r²SCAN+rVV10 gives a ferroelectric Pca2_1 Hf0.5Zr0.5O2(001) film sandwiched between O-terminated IrO2(100) electrodes under short-circuit conditions (8 cation planes thick, ordered alloy, rutile IrO2 strained to fit the film, abrupt single-domain model, polarization counted from cubic fluorite, polarized from bottom to top, with one O moved from the film's outermost layer into the electrode at the bottom interface, one per 79 Å², neutral cell, planes counted from the interface that the polarization points away from) (remark: not checked against measurements; the defect is spread over several sites; the film became distorted at an interface) an out-of-plane polar cation–anion displacement δ_z in cation plane 2 of 0.12 Å, an out-of-plane polar cation–anion displacement δ_z in cation plane 3 of 0.19 Å, an out-of-plane polar cation–anion displacement δ_z in cation plane 4 of 0.20 Å, an out-of-plane polar cation–anion displacement δ_z in cation plane 5 of 0.20 Å, an out-of-plane polar cation–anion displacement δ_z in cation plane 6 of 0.20 Å and an out-of-plane polar cation–anion displacement δ_z in cation plane 7 of 0.19 Å.

HSE06-D3//r²SCAN+rVV10 gives NF3 on 1 ML H-capped Si(111) (one H atop each top Si) (coverage 0.87 per nm², reacted: split into NF2 (on Si) and F (on Si), 1 F-N bond opened) (remark: not checked against measurements; other products may be lower) an E_ads for reactive adsorption from the gas phase (negative if exothermic) of -2.23 eV.

HSE06 on r²SCAN geometries predicts that the metal with the most spin at interstitial H (charge 0; with a neutral H atom or a hole on O) in In-Ga-Zn oxide (amorphous, 2:1:2 metal atomic ratio) (remark: a learned potential made the glass; the isotropic part lacks core polarization; such forms are almost never the stable ones; most sites ionize in HSE06) has an isotropic ⁶⁷Zn hyperfine coupling (mean over 6 sites where that is Zn) of -30.0 MHz, an isotropic ⁶⁷Zn hyperfine coupling (lowest of 6 sites where that is Zn) of -61.0 MHz, an isotropic ⁶⁷Zn hyperfine coupling (highest of 6 sites where that is Zn) of 4.0 MHz and a scatter (1σ) of the isotropic ⁶⁷Zn hyperfine coupling (over 6 sites where that is Zn) of 32 MHz.

rev-vdW-DF2 predicts that the reaction CH3F* → CH3* + F* on Ir(211) (remark: not checked against measurements) has a reaction energy at infinite separation of the adsorbed species of -1.38 eV.

PBE0-D3(BJ) predicts that gaseous [Sr(OMe)2]2 has a permanent electric dipole moment of 9.69 D, a HOMO level of -5.52 eV, a calculated E_gap (HOMO-LUMO) of 4.13 eV, a zero-point vibrational energy of 422.6 kJ mol⁻¹, a standard molar entropy at 298 K of 617 J/(mol K) and a harmonic frequency of the mode with the highest IR intensity of 1152 1/cm.

r²SCAN+rVV10 gives SiH4 on the bare palladium (111) surface (coverage 0.95 per nm², reacted: split into SiH (on Pd) and 3 × H (on Pd), 3 Si-H bonds opened) (remark: this method missed its lab check) an E_ads for reactive adsorption from the gas phase (negative if exothermic) of -3.69 eV.

LAK + defect scattering theory gives a substitutional Mo impurity in Ru in P63/mmc an orientationally averaged specific residual resistivity (dilute limit) of 1.35 μΩ cm per at.%.

r²SCAN on r²SCAN+rVV10 geometries gives a surface F atom (bonded to 3 Zn; 3.2 Å below the adsorbate-free surface's top heavy atom) beside reacted HCOOH (split into CHO2 (on Zn) and H (on O)) on fluorinated wurtzite ZnO(10-10), with 11.9 F per nm² (adsorbate coverage of 0.75 per nm²) (remark: the surface is metastable, as it has a lower form; other products may be lower) a Bader atomic charge q(F) in the electronic ground state of -0.79 e and a Bader charge on F in the core-hole state, including the charge of the hole of -0.07 e.